According to PET-MAD-S 1.6+D3(BJ) (machine-learned potential), the (10-10) surface plane of Cs2I6Th (P-3m1, trigonal) (t_film = 7.2 Å) has a surface energy per unit area of 0.15 J/m^2. According to BEEF-vdW, LuPdSn (P31m, trigonal) has a N(E) within ~0.4 eV of E_F of 0.420 states/eV per atom. At the DFT (PBEsol) level, Ca2Ge3O8 (C2/m, monoclinic) shows a ΔE_f of -2.27 eV per atom. According to MS1, a neutral native Sr interstitial (Sr_i) in Al4SrY (F-43m, cubic) (supercell of 24 atoms) has a N(E) within ~0.4 eV of E_F of 0.412 states/eV per atom. According to rMS-RPBEl, an Au-for-Pt substitution (Au_Pt) in AlCaPtSr (R3m, rhombohedral) (doped with 14.3% gold) has a N(E) within ~0.4 eV of E_F of 0.768 states/eV per atom. According to HSE06 hybrid DFT, a neutral Ir-on-Al antisite defect (Ir_Al) in Al3IrTa2 (P6_3/mmc, hexagonal) (supercell of 36 atoms) has a N(E) within ~0.4 eV of E_F of 0.438 states/eV per atom. According to HSEsol, MnP-type FeAs (Pnma) (remark: not the ground state) has a net magnetic moment μ of 0.97 μ_B/atom. At the DFT-LDA level, a neutral N interstitial defect (N_i) in Ba6In2O (P2_1/c, monoclinic) (36-atom host supercell, chemical potentials taken from the elemental phases) (remark: doubtful: it includes the strain energy of another functional's geometry) shows a defect formation energy of -2.70 eV. At the DFT (PBEsol) level, a neutral Ga-site vacancy (V_Ga) (site 2 of 3) in AlCo6Ga5 (Cmmm, orthorhombic) (supercell of 36 atoms) shows a N(E) within ~0.4 eV of E_F of 0.506 states/eV per atom. According to SevenNet-0+D3(BJ) (machine-learned potential), the (100) surface of Al2BP3 (Imm2) (3.6 Å film) has a surface energy per unit area of 0.90 J/m^2. At the HSE06 hybrid DFT level, a Sb-for-Bi substitution (Sb_Bi) (site 1 of 2) in Bi4La8SnTe3 (R-3m, rhombohedral) (1/8 substitution) shows a substitution energy of -0.42 eV. At the DFT (PBEsol) level, the (110) surface of TiMnRhGe (F-43m) (12.6 Å film) shows a surface energy per unit area of 2.19 J/m^2. According to PET-MAD-S 1.6 (machine-learned potential), Al2InN4Sc (R-3m, rhombohedral) has an arithmetic mean of the Voigt and Reuss shear moduli of 151.8 GPa, a Young's modulus (Voigt–Reuss–Hill average) of 371.4 GPa, an elastic constant C11 of 451.4 GPa, an elastic constant C12 of 136.6 GPa, an elastic constant C13 of 81.03 GPa and an elastic constant C33 of 514.5 GPa. According to r2SCAN+D3(BJ), a Pd-for-Ta substitution (Pd_Ta) (site 1 of 2) in O11SrTa4 (P6_322, hexagonal) (1/8 substitution) (remark: doubtful: it includes the strain energy of another functional's geometry) has a substitution energy of 11.67 eV. According to DFT-LDA, Ge3O4Sn (P1, triclinic) (remark: doubtful: it includes the strain energy of another functional's geometry) has a formation energy referenced to the Pca21 phases of GeO and SnO of -10.49 meV/atom. At the DD-r2SCANH level, an As-for-Se substitution (As_Se) in H2ILiSe (Pmma, orthorhombic) (1/8 substitution) (remark: doubtful: the result may have an error that comes from the set-up or the analysis) shows a highest spin moment of any atom of 0.110 μB. At the N12 level, Cu2GaLa2 (P4/mbm, tetragonal) shows a ΔE_f of -0.31 eV per atom. At the DFT-LDA level, a Si-for-N substitution (Si_N) in r-boron nitride (R3m, rhombohedral) (1/32 substitution) (remark: doubtful: it includes the strain energy of another functional's geometry) shows a substitution energy of 9.21 eV. At the DFT (PBEsol) level, a neutral Zn vacancy (site 3 of 4) in MgZn7O8 (C2) (32-atom cell) (remark: doubtful: the moment doesn't fit the electron count, so bands are partly filled on this k-mesh) shows a total spin moment per cell of 1.658 μB and a highest spin moment of any atom of 0.235 μB. At the PET-MAD-S 1.6 (machine-learned potential) level, a neutral Zn-on-In antisite defect (Zn_In) in In2YZn (P4/mmm, tetragonal) (32-atom host supercell, chemical potentials taken from the elemental phases) shows a defect formation energy of 0.40 eV. According to r2SCAN meta-GGA, the (0 0 1) surface plane of As2InPd7Sb2 (C2/m, monoclinic) (t_film = 15.1 Å) has a workfunction of 4.78 eV. According to rMS-RPBEl, a Sr-for-K substitution (Sr_K) (12-fold site) in K8Na3Tl13 (R-3m, rhombohedral) (1/8 substitution) has a N(E) within ~0.4 eV of E_F of 0.268 states/eV per atom. At the MS-B86bl level, a neutral Sc-on-Rh antisite defect (Sc_Rh) (site 2 of 2) in LaRh4Sc5 (P4/mmm, tetragonal) (40-atom host supercell, chemical potentials taken from the elemental phases) (remark: doubtful: it includes the strain energy of another functional's geometry) shows a defect formation energy of 3.26 eV. At the r2SCAN meta-GGA level, a C-for-N substitution (C_N) (site 1 of 8) in Al3Ga3In2N8 (R3m, rhombohedral) (doped with 3.12% carbon) (remark: doubtful) shows a total spin moment per cell of 0.375 μB and a highest spin moment of any atom of 0.147 μB.